With transition-state theory on rev-vdW-DF2//r2SCAN+rVV10, we obtain for the reaction O-H* + AlMe2(OiPr) → O-AlMe(OiPr)* + CH4 (AlMe2(OiPr) = isopropoxodimethylaluminium) on amorphous HfO$_{2}$ with 6.7×10¹⁴ OH/cm² (surface cell area 1.19 nm², p = 10 Pa) (remark: this method missed its lab check on sticking probabilities; includes a rearrangement of the surface; one patch of a glass that a learned potential made; with estimated vibrations) a log10 of the rate constant of the reaction from the adsorbed state in s⁻¹ (250 °C) of 5.6.

With transition-state theory on rev-vdW-DF2//r2SCAN+rVV10, we obtain for the reaction [CHO2]* + Ru(EtCp)2 → EtCp* + [CHO2]Ru(EtCp)* (Ru(EtCp)2 = bis(ethylcyclopentadienyl)ruthenium) at a full inhibitor layer of HCOOH (bound by HCOOH → CHO2* + ½ H2; 7.6 per nm²) on bare Ru(0001) (1.57 nm² cell, gas at 10 Pa) (remark: not checked against measurements; from a constrained structure, not a true saddle; its electronic state is in doubt; with estimated vibrations) a log10 of the rate constant of the reaction from the adsorbed state in s⁻¹ (250 °C) of -33.8.

With transition-state theory on HSE06-D3(BJ)//r2SCAN+rVV10, we obtain for the reaction MoF6 → MoF5* + F* (opening one of the surface's Si-N bonds) on β-Si$_{3}$N$_{4}$(0001) with 6.0 OH/nm² and 6.0 NH/nm² (surface cell area 1.50 nm², p = 10 Pa) (remark: r2SCAN+rVV10 missed its lab check on sticking probabilities; a lower path may exist; includes a surface proton's move; other bonds change too; the slab has a lower form; with estimated vibrations) a log10 of the rate constant of the reaction from the adsorbed state in s⁻¹ (250 °C) of -15.4.

With transition-state theory on rev-vdW-DF2//r2SCAN+rVV10, we obtain for the reaction O-[C5H13O2Si]* + RuCp2 → O-Ru(C5H5)* + [C5H13O2Si]C5H5 (RuCp2 = bis(cyclopentadienyl)ruthenium) at a full inhibitor layer of trimethoxy(propyl)silane (bound by Si(nPr)(OMe)3 + H* → SiC5H13O2* + CH4O; 2.8 per nm²), less one molecule per cell, on amorphous SiO$_{2}$ with 4.1×10¹⁴ OH/cm² (surface cell area 1.45 nm², p = 10 Pa) (remark: not checked against measurements; a higher saddle may lie on the way; from a constrained structure, not a true saddle; one patch of a glass that a learned potential made; the slab has a lower form; with estimated vibrations) a log10 of the rate constant of the reaction from the adsorbed state in s⁻¹ (250 °C) of -24.8.

Calculations on the reaction [C5H4N]* + Mo(PhEt)2 → [C5H4N]Mo(PhEt)* + PhEt (Mo(PhEt)2 = bis(ethylbenzene)molybdenum) at a full inhibitor layer of pyridine (bound by pyridine → C5H4N* + ½ H2; 4.7 per nm²) on bare tungsten(110) (surface cell area 1.48 nm², p = 10 Pa) with transition-state theory on optB88-vdW//r2SCAN+rVV10 (remark: not checked against measurements; from a constrained structure, not a true saddle; with estimated vibrations) yield a log10 of the rate constant of the reaction from the adsorbed state in s⁻¹ (250 °C) of -35.8.

Calculations on the reaction Mo(NtBu)2(NMe2)2 → Mo(NtBu)(NMe2)2* + NtBu* (Mo(NtBu)2(NMe2)2 = bis(tert-butylimido)bis(dimethylamido)molybdenum) at a full inhibitor layer of butanethiol (bound by BuSH → C4H9S* + ½ H2; 5.9 per nm²) on bare Mo(110) (1.54 nm² cell, gas at 10 Pa) with transition-state theory on rev-vdW-DF2//r2SCAN+rVV10 (remark: not checked against measurements; a surface atom is drawn up, over an unknown barrier; from a constrained structure, not a true saddle; the top may be a constrained point on the way into the layer; with estimated vibrations) yield a log10 of the rate constant of the reaction from the adsorbed state in s⁻¹ (250 °C) of -74.4.

With transition-state theory on HSE06-D3(BJ)//r2SCAN+rVV10, we obtain for the reaction SiMe3(NMe2) → SiMe3* + NMe2* (opening one of the surface's Si-Si bonds; SiMe3(NMe2) = (dimethylamino)trimethylsilane) on Si(100)-2×1:H, with a single H on every dimer atom (surface cell area 1.18 nm², p = 10 Pa) (remark: r2SCAN+rVV10 missed its lab check on sticking probabilities; with estimated vibrations) a log10 of the rate constant of the reaction from the adsorbed state in s⁻¹ (250 °C) of -9.9.

Calculations on the reaction HfCp2Me2 → Hf(C5H5)2Me* + Me* (HfCp2Me2 = bis(cyclopentadienyl)dimethylhafnium) on native oxide of tungsten, modeled as amorphous WO$_{3}$ with 4.1 OH per nm² (surface cell area 1.46 nm², p = 10 Pa) with transition-state theory on rev-vdW-DF2//r2SCAN+rVV10 (remark: this method missed its lab check on sticking probabilities; one patch of a glass that a learned potential made; with estimated vibrations) yield a log10 of the rate constant of the reaction from the adsorbed state in s⁻¹ (250 °C) of 6.1.

Calculations on the reaction SiH4 → SiH3* + H* on amorphous Al$_{2}$O$_{3}$ with 7.2×10¹⁴ OH/cm² (surface cell area 1.11 nm², p = 10 Pa) with transition-state theory on ωB97M-V//r2SCAN+rVV10 (remark: r2SCAN+rVV10 missed its lab check on sticking probabilities; includes a surface proton's move; one patch of a glass that a learned potential made; the slab has a lower form; with estimated vibrations) yield a log10 of the rate constant of the reaction from the adsorbed state in s⁻¹ (250 °C) of -0.1.

Calculations on the reaction HfCp2Me2 → Hf(C5H5)2Me* + Me* (HfCp2Me2 = bis(cyclopentadienyl)dimethylhafnium) on hydroxylated m-ZrO$_{2}$(-111) slab carrying 4.5 bridging OH per nm² (surface cell area 1.33 nm², p = 10 Pa) with transition-state theory on rev-vdW-DF2//r2SCAN+rVV10 (remark: this method missed its lab check on sticking probabilities; a lower path may exist; includes a rearrangement of the surface; with estimated vibrations) yield a log10 of the rate constant of the reaction from the adsorbed state in s⁻¹ (250 °C) of 6.4.

Calculations on the reaction SiMe2(NMe2)2 → SiMe2(NMe2)* + NMe2* (with further changes of bonds; SiMe2(NMe2)2 = bis(dimethylamino)dimethylsilane) on Cu2O(100) with 5.6 bridging OH per nm² (a model of copper's native oxide) (1.43 nm² cell, gas at 10 Pa) with transition-state theory on HSE06-D3(BJ)//r2SCAN+rVV10 (remark: r2SCAN+rVV10 missed its lab check on sticking probabilities; the saddle covers only part of the step; with estimated vibrations) yield a log10 of the rate constant of the reaction from the adsorbed state in s⁻¹ (250 °C) of -4.0.

With transition-state theory on HSE06-D3(BJ)//r2SCAN+rVV10, we obtain for the reaction O-H* + Ru(EtCp)2 → O-Ru(EtCp)* + EtCpH (Ru(EtCp)2 = bis(ethylcyclopentadienyl)ruthenium) at a full inhibitor layer of aniline (bound by aniline + OH* → C6H6N* + H2O; 3.6 per nm²) on wurtzite CoO(0001) with 5.7 bridging OH per nm² (a model of cobalt's native oxide) (1.40 nm² cell, gas at 10 Pa) (remark: not checked against measurements; a higher saddle may lie on the way; an unconfirmed saddle; other bonds change too; with estimated vibrations) a log10 of the rate constant of the reaction from the adsorbed state in s⁻¹ (250 °C) of -21.2.

With transition-state theory on rev-vdW-DF2//r2SCAN+rVV10, we obtain for the reaction Hf(NEtMe)4 → C12H31HfN4* + H* (by C-H scission; Hf(NEtMe)4 = tetrakis(ethylmethylamido)hafnium) at a full inhibitor layer of acetylacetone (enol) (bound by Hacac → C5H7O2* + ½ H2; 2.7 per nm²), less one molecule per cell, on bare copper(111) (surface cell area 1.48 nm², p = 10 Pa) (remark: not checked against measurements; from a constrained structure, not a true saddle; the inhibitors move aside, over an unknown barrier; with estimated vibrations) a log10 of the rate constant of the reaction from the adsorbed state in s⁻¹ (250 °C) of 3.2.

Calculations on the reaction TiCl4 → TiCl3* + Cl* at a full inhibitor layer of acetylacetone (enol) (bound by Hacac → C5H7O2* + ½ H2; 3.4 per nm²) on TiN (100), bare (surface cell area 1.78 nm², p = 10 Pa) with transition-state theory on optB88-vdW//r2SCAN+rVV10 (remark: not checked against measurements; the adsorbed precursor is ionized, so this holds only at about one per cell; with estimated vibrations) yield a log10 of the rate constant of the reaction from the adsorbed state in s⁻¹ (250 °C) of -3.7.